Q: What does r2SCAN give for Ni13In9 (space group P-3m1, No. 164)?
A: The density is 9.34 g/cm³, the energy above competing phases is 63 meV/atom, the cohesive energy is 3.85 eV/atom and the states at Fermi level is 0.41 per eV per atom.